gas-phase negative ion formation via e⁻ + AlBrI₂ → AlI₂⁻ + Br
functional: B2GP-PLYP-D3(BJ)//ωB97X-D3(BJ)
remark: not checked against measurements
thermochemical threshold energy at 0 K: 1.52 eV

amorphous In-Ga-Zn-O (In:Ga:Zn = 10:1:1), hydroxyl's O at interstitial H (charge +1)
functional: r2SCAN
remark: such values missed their lab check; a learned potential made the glass; some sites aren't minima in HSE06; some sites include a lasting rearrangement of the glass
size of the quadrupole coupling C_Q of ¹⁷O (mean over the 7 sites where it's bonded to 3 In): 5.21 MHz

Σ51 (117)[1-10] symmetric tilt grain boundary in diamond-cubic Si
functional: r2SCAN
remark: not checked against measurements; may depend on the cell's size
work of separation: 2.38 J/m²

adlayer of atomic Mo on Mo/Si-terminated tetragonal MoSi2(110), 1.25 nm² cell
functional: r2SCAN+rVV10//rev-vdW-DF2
remark: not checked against measurements; lies above a mixture of thinner and denser layers in rev-vdW-DF2
mean formation energy per adsorbate (3.2 per nm², against Mo(s)): 1.39 eV
mean formation energy per adsorbate (5.6 per nm², against Mo(s)): 1.28 eV
mean formation energy per adsorbate (7.2 per nm², against Mo(s)): 1.15 eV
mean formation energy per adsorbate (8.8 per nm², against Mo(s)): 1.13 eV
mean formation energy per adsorbate (11.2 per nm², against Mo(s)): 0.97 eV
mean formation energy per adsorbate (12.8 per nm², against Mo(s)): 0.91 eV

CH₃CHCHN(CH₃)CH₃ adsorbed on the Al-terminated θ-CuAl₂(001) surface
functional: detailed balance with unit sticking on optB88-vdW//rev-vdW-DF2
remark: the same calculation in rev-vdW-DF2 missed its lab check on binding energies
log10 of the desorption rate constant in s⁻¹ (200 °C): 2.1
log10 of the desorption rate constant in s⁻¹ (300 °C): 5.2
log10 of the desorption rate constant in s⁻¹ (400 °C): 7.2

alpha-quartz SiO2 (space group P3221), P on O's site, charge +1, spin 1, about C1 symmetry, nucleus: Si with 3 O at 1.59 Å and 1 P at 2.23 Å, 2.23 Å from the atom with the most spin
functional: HSE06
remark: the ground state is unsure; the isotropic part lacks core polarization
principal ²⁹Si hyperfine value (smallest in size): -8.71 MHz
principal ²⁹Si hyperfine value (middle in size): -9.31 MHz
principal ²⁹Si hyperfine value (largest in size): -15.7 MHz

a-InGaZnO₄ cooled at a rate of 3 × 10¹² K/s, Ga atom (bonded to 5 O; 3.33 Å from the defect) at an O vacancy holding one H (charge +1; as H on metal; the missing O was bonded to 2 In, 1 Ga and 1 Zn; nearest metals Ga at 1.6 Å, Zn at 2.0 Å, In at 2.2 Å, In at 2.6 Å and Zn at 3.3 Å)
functional: LAK on r2SCAN geometries
remark: such values missed their lab check; a learned potential made the glass
quadrupole coupling C_Q of ⁷¹Ga: 12.3 MHz

amorphous In-Ga-Zn-O (In:Ga:Zn = 5:1:3), O atom (neighbours Zn at 1.89 Å (which has 4 O), In at 2.05 Å (5 O), In at 2.13 Å (5 O); 2.7 Å from the defect) at an O vacancy (charge +1; the missing O was bonded to 3 In and 1 Zn; nearest metals Zn at 1.8 Å, In at 2.2 Å, In at 2.3 Å, In at 2.5 Å and In at 3.6 Å)
functional: LAK on r2SCAN geometries
remark: not checked against measurements; a learned potential made the glass; it may ionize in a larger cell; this form is never the stable one in HSE06
isotropic ¹⁷O hyperfine coupling: -34.5 MHz
principal ¹⁷O hyperfine value (smallest in size): -29.1 MHz
principal ¹⁷O hyperfine value (middle in size): -29.2 MHz
principal ¹⁷O hyperfine value (largest in size): -45.1 MHz

diamond-cubic germanium, substitutional As impurity, charge +1, no free-carrier scattering, 1e20 defects/cm³
functional: PBEsol (partly with r2SCAN force constants) + T-matrix and Boltzmann transport
remark: the same calculation in r2SCAN missed its lab check on dopants that give free carriers; the host's gap nearly or wholly closes in this functional
mean phonon-defect scattering rate from the force-constant change alone (0.5 THz): 0.00085 ns⁻¹
mean phonon-defect scattering rate from the force-constant change alone (1 THz): 0.020 ns⁻¹
mean phonon-defect scattering rate from the force-constant change alone (1.5 THz): 0.23 ns⁻¹
mean phonon-defect scattering rate from the force-constant change alone (2 THz): 4.3 ns⁻¹
mean phonon-defect scattering rate from the force-constant change alone (3 THz): 2.5 ns⁻¹
mean phonon-defect scattering rate from the force-constant change alone (4 THz): 0.87 ns⁻¹

transition state of the gas-phase reaction CoCp(CO) + SiF(OH)(OSiH3)2 → CoH(OSiF(OSiH3)2)Cp(CO), triplet path; second reactant: a molecular model of a silanol beside a fluoride; surface modeled: silica
functional: ωB97X-D3(BJ)
magnitude of the imaginary frequency: 979 cm-1
total Hirshfeld charge on the first reactant's atoms: 0.28 e
net spin population on the first reactant's atoms: 2.02

N on As's site in free-standing monolayer arsenene (buckled honeycomb)
functional: r2SCAN+rVV10
remark: depends on the cell's size; such values missed their lab check
transition level above valence band (0/-1): 2.09 eV
transition level below conduction band (0/-1): -0.17 eV
transition level relative to the vacuum level (0/-1): -3.58 eV

the reaction IrCl* + H* → Ir* + HCl* on Al/Ir-terminated IrAl(110)
functional: optB88-vdW//rev-vdW-DF2
remark: the same calculation in rev-vdW-DF2 missed its lab check
activation barrier from the separately adsorbed reactants: 1.97 eV

single copper adatom on W(110) whose surface layer is a quarter Sb
functional: r2SCAN+rVV10
remark: this method missed its lab check on metal adatoms; the added element's arrangement is assumed
adsorption energy from the free atom (negative if bound): -3.418 eV

a-AlN, reaction Al-N + H2O → Al-OH + H-N of one molecule with one Al-N bond, at one 2.04 Å bond picked for a low transition state, with the attacked Al bonded to 4 N, and the leaving N to 4 Al at angles of 87°, 114° and 116° to the bond
functional: r2SCAN on r2SCAN+rVV10 geometries
remark: the same calculation in r2SCAN+rVV10 missed its lab check on reaction energies; a learned potential made the glass; other bonds change too; the search is unsure in glasses with a metal
reaction energy (from the free gas and the empty glass, negative if favourable): -0.90 eV

grain-boundary Mn in fcc Cu (Σ13 symmetric tilt, plane (431), axis [-111]), substituting for Cu, 3.07 solute atoms per nm²
functional: LDA + Landauer transport
remark: the same calculation in r2SCAN missed its lab check on pure metals' clean boundaries; the functionals differ widely on the added resistance; what a magnetic solute adds depends strongly on the functional; may not be converged
specific resistance of one spin channel alone (spin up): 0.336 fΩ m²
specific resistance of one spin channel alone (spin down): 0.621 fΩ m²

gas-phase reaction Al(CH3CH(CH2)CH3)2I → Al(CH3CH(CH2)CH3)(CH3)I + CH3CHCH2
functional: transition-state theory on ωB97M-V//PBE0-D3(BJ) with Lindemann falloff
remark: this method missed its lab check on main-group rates
log10 of the rate constant in s⁻¹ (300 °C, in 100 Pa of N2): -0.7